Simulation summary

orthorhombic AgCoO4Pd (#74) by r2SCAN+U shifted to the HSE06 gap -> index of refraction along a at a wavelength of 589 nm 4.03, refractive index nb at 589 nm 3.95, c-axis refractive index at 589 nm 4.57
Mn2FeCr3O8 (R-3m) by r2SCAN+U shifted to the HSE06 gap -> ordinary-ray index of refraction at a wavelength of 589 nm 2.27, c-axis refractive index at 589 nm 2.22
Sr2Ca(BO3)2 (C2/m) by r2SCAN shifted to the HSE06 gap -> n at 589 nm along the indicatrix axis 9° from the crystallographic c axis 1.69, refractive index nb at 589 nm 1.74, n(589 nm) nearly ⊥ bc 1.76
triclinic Rb2Te3V (#2) by r2SCAN+rVV10 shifted to the HSE06 gap -> n at 589 nm along the indicatrix axis 30° from the crystallographic c axis 2.40, refractive index for 589 nm light polarised at an angle of 10° to the a-axis 2.46, 589 nm refractive index along an indicatrix axis inclined at 40° to b 3.18
triclinic CH7N7O4 (#2) by r2SCAN+rVV10 shifted to the HSE06 gap -> refractive index at 589 nm nearly normal to the ac plane 1.45, n at 589 nm along the indicatrix axis 38° from the crystallographic c axis 1.85, refractive index for 589 nm light polarised at an angle of 34° to the a-axis 1.91
monoclinic Pu2Rb3Se6Tl (#12) by r2SCAN+rVV10 shifted to the HSE06 gap -> refractive index for 589 nm light polarised at an angle of 6° to the a-axis 2.12, refractive index (589 nm, nearly ⊥ ab plane) 2.49, refractive index nb at 589 nm 2.62
triclinic Cl8Sn2TiTl (#2) by r2SCAN+U+rVV10 shifted to the HSE06 gap -> refractive index for 589 nm light polarised at an angle of 54° to the a-axis 2.09, 589 nm refractive index along an indicatrix axis inclined at 38° to b 2.15, n at 589 nm along the indicatrix axis 32° from the crystallographic c axis 2.22
orthorhombic Br8CdSr3 (#21) by r2SCAN+rVV10 shifted to the HSE06 gap -> index of refraction along a at a wavelength of 589 nm 1.75, refractive index nb at 589 nm 1.76, c-axis refractive index at 589 nm 1.77
tetragonal In2Se3 (#141) by r2SCAN+rVV10 shifted to the HSE06 gap -> ordinary-ray index of refraction at a wavelength of 589 nm 3.18, c-axis refractive index at 589 nm 3.17
C2H5ClCuO4 (P21/c) by r2SCAN+rVV10 shifted to the HSE06 gap -> n at 589 nm along the indicatrix axis 34° from the crystallographic c axis 1.58, refractive index nb at 589 nm 1.66, refractive index for 589 nm light polarised at an angle of 14° to the a-axis 1.76
tetragonal IK3O5 (#129) by r2SCAN shifted to the HSE06 gap -> ordinary-ray index of refraction at a wavelength of 589 nm 1.72, c-axis refractive index at 589 nm 1.62
triclinic F8Hg2Zn (#2) by r2SCAN+rVV10 shifted to the HSE06 gap -> n at 589 nm along the indicatrix axis 10° from the crystallographic c axis 4.65, refractive index for 589 nm light polarised at an angle of 22° to the a-axis 2.41, 589 nm refractive index along an indicatrix axis inclined at 31° to b 3.94
chalcopyrite CuGaS2 by r2SCAN shifted to the HSE06 gap -> ordinary-ray index of refraction at a wavelength of 589 nm 2.81, c-axis refractive index at 589 nm 2.83; vs observed: refractive index = 2.763 (at 550 nm, in the basal plane), refractive index = 2.4991 (at 2000 nm, along c)
monoclinic Na6(PO4)2·H2O (#15) by r2SCAN shifted to the HSE06 gap -> n at 589 nm along the indicatrix axis 18° from the crystallographic c axis 1.52, refractive index nb at 589 nm 1.53, refractive index for 589 nm light polarised at an angle of 31° to the a-axis 1.54; vs observed: Na6(PO4)2(H2O)1 (phase not stated): refractive index = 1.499 (at 589 nm, in the basal plane)
triclinic C17H13BrN4O2 (#2) by r2SCAN+rVV10 shifted to the HSE06 gap -> 589 nm refractive index along an indicatrix axis inclined at 42° to b 1.61, refractive index for 589 nm light polarised at an angle of 48° to the a-axis 1.96, n at 589 nm along the indicatrix axis 35° from the crystallographic c axis 2.32
orthorhombic H2INaS (#51) by r2SCAN+rVV10 shifted to the HSE06 gap -> index of refraction along a at a wavelength of 589 nm 1.73, refractive index nb at 589 nm 1.83, c-axis refractive index at 589 nm 1.89
Ba3CoScO6 (R-3c) by r2SCAN+U shifted to the HSE06 gap -> ordinary-ray index of refraction at a wavelength of 589 nm 2.08, c-axis refractive index at 589 nm 2.18
orthorhombic CrLi3O4 (#19) by r2SCAN+U shifted to the HSE06 gap -> index of refraction along a at a wavelength of 589 nm 2.07, refractive index nb at 589 nm 2.14, c-axis refractive index at 589 nm 2.05
rhombohedral La6O12Re (#148) by r2SCAN shifted to the HSE06 gap -> ordinary-ray index of refraction at a wavelength of 589 nm 2.14, c-axis refractive index at 589 nm 2.09
monoclinic CeF7Ti (#4) by r2SCAN+U shifted to the HSE06 gap -> refractive index nb at 589 nm 1.58, refractive index for 589 nm light polarised at an angle of 27° to the a-axis 1.60, n at 589 nm along the indicatrix axis 15° from the crystallographic c axis 1.63
Ba2SbO2SI (P21/m) by r2SCAN+rVV10 shifted to the HSE06 gap -> refractive index for 589 nm light polarised at an angle of 32° to the a-axis 2.08, refractive index nb at 589 nm 2.15, n at 589 nm along the indicatrix axis 35° from the crystallographic c axis 2.31
CsY5S8 (C2/m) by r2SCAN+rVV10 shifted to the HSE06 gap -> n at 589 nm along the indicatrix axis 18° from the crystallographic c axis 2.32, refractive index for 589 nm light polarised at an angle of 32° to the a-axis 2.38, refractive index nb at 589 nm 2.42
monoclinic Dy2Li3Se6Sm (#12) by r2SCAN shifted to the HSE06 gap -> refractive index along c* at a wavelength of 589 nm 2.55, index of refraction along a at a wavelength of 589 nm 2.70, refractive index nb at 589 nm 2.70
tetragonal FeO6TiW (#102) by r2SCAN+U shifted to the HSE06 gap -> ordinary-ray index of refraction at a wavelength of 589 nm 2.75, c-axis refractive index at 589 nm 2.87